{"formula": "HfMoO₅", "sg": "Cm", "xc": "r2SCAN", "shortest interatomic distance d_min [angstrom]": 1.715}
{"formula": "Ti3CN2", "sg": "C2/m", "xc": "r2SCAN", "shortest interatomic distance d_min [angstrom]": 2.098}
{"formula": "ZrTiGeSi₃", "sg": "C2", "xc": "LDA", "shortest interatomic distance d_min [angstrom]": 2.572}
{"formula": "LiAgF₄", "sg": "P2₁/c", "xc": "PBEsol", "shortest interatomic distance d_min [angstrom]": 1.909}